Calculated properties

At the r²SCAN level, Ag4Au5Zn (P2/m) (under uniaxial strain of +1% in the [100] direction) shows a maximum distance from Ag to its first-shell neighbors of 3.155 Å.
At the r²SCAN level, PdAgCuS4 (Imma) (under an applied pressure of 3 GPa) shows a maximum distance from Ag to its first-shell neighbors of 2.458 Å and a relative change in volume ΔV/V_0 of -3.488 %.
At the HSE06 level, Ag2GeS3 (Cmc21) (under uniaxial strain of -3.6% in the [010] direction) shows a maximum distance from Ag to its first-shell neighbors of 2.597 Å and an average lateral strain of 1.337 %.
At the r²SCAN level, Pt6Ag2Zn (Fmmm) (+1.2% equibiaxial strain in (001)) shows a maximum distance from Ag to its first-shell neighbors of 2.847 Å and a strain perpendicular to the (001) plane of -1.632 %.
According to r²SCAN, Ag4NiIn3 (P2/m) (+2% biaxial strain in the (100) plane) has a maximum distance from Ag to its first-shell neighbors of 3.885 Å.
According to r²SCAN, BaLuAgS3 (Cmcm) (-1% equibiaxial strain in (001)) has a maximum distance from Ag to its first-shell neighbors of 2.509 Å and a strain perpendicular to the (001) plane of 0.529 %.
According to r²SCAN, AgCu4NiSn2 (Pm) (-1% equibiaxial strain in (010)) has a maximum distance from Ag to its first-shell neighbors of 2.857 Å and a strain perpendicular to the (010) plane of 0.964 %.
At the PBEsol level, AgBiS (P1) (under an applied pressure of 2 GPa) shows a maximum distance from Ag to its first-shell neighbors of 2.592 Å and a relative change in volume ΔV/V_0 of -4.217 %.
At the r²SCAN level, Ag2SiO3 (P212121) (under uniaxial strain of -1.6% in the [010] direction) shows a maximum distance from Ag to its first-shell neighbors of 2.882 Å and an average lateral strain of 0.671 %.
At the HSE06 level, Ag3AsS4 (Pmn21) (-1% biaxial strain in the (100) plane) shows a maximum distance from Ag to its first-shell neighbors of 2.619 Å and a strain perpendicular to the (100) plane of 1.173 %.
According to r²SCAN, Au2CuAgIn4Te8 (Amm2) has a maximum distance from Ag to its first-shell neighbors of 2.763 Å.
According to r²SCAN, ordered Sr0.75Ca0.25Ag2 (C2) (under an applied pressure of 2 GPa) has a maximum distance from Ag to its first-shell neighbors of 3.479 Å and a relative change in volume ΔV/V_0 of -3.735 %.